{"compound": "Ga2GeO5", "space_group": "C2/c", "method": "DFT (r2SCAN)", "electron effective mass m* [m₀]": 0.26}
{"compound": "TlRa₂TaO₆", "space_group": "Fm3̄m", "method": "DFT (r2SCAN)", "electron effective mass m* [m₀]": 0.35}
{"compound": "LaHI2", "space_group": "R3m", "method": "r2SCAN+rVV10", "electron effective mass m* [m₀]": 1.99}
{"compound": "K2NiF4-type calcium orthogermanate", "method": "DFT (r2SCAN)", "electron effective mass m* [m₀]": 0.46}
{"compound": "Tl₄V₂O₇ (thallium pyrovanadate)", "space_group": "R3̄m", "method": "r2SCAN+rVV10", "electron effective mass m* [m₀]": 1.23}
{"compound": "CdZnSi₂O₆", "space_group": "C2/c", "method": "DFT (r2SCAN)", "electron effective mass m* [m₀]": 0.41}
{"compound": "PdGeS3", "space_group": "Pmma", "method": "DFT (r2SCAN)", "electron effective mass m* [m₀]": 0.42}
{"compound": "BeS", "space_group": "P42/mnm", "method": "DFT (r2SCAN)", "electron effective mass m* [m₀]": 0.46}
{"compound": "LiMgBO₃ (lithium magnesium borate)", "space_group": "C2/c", "method": "DFT (r2SCAN)", "electron effective mass m* [m₀]": 0.53}
{"compound": "AcZn₃N₃", "space_group": "R3̄", "method": "DFT (r2SCAN)", "electron effective mass m* [m₀]": 0.19}
{"compound": "KY₂InTe₄", "space_group": "R3̄m", "method": "r2SCAN+rVV10", "electron effective mass m* [m₀]": 0.61}
{"compound": "BaMn₂P₂", "space_group": "I4/mmm", "method": "DFT (r2SCAN)", "electron effective mass m* [m₀]": 0.34}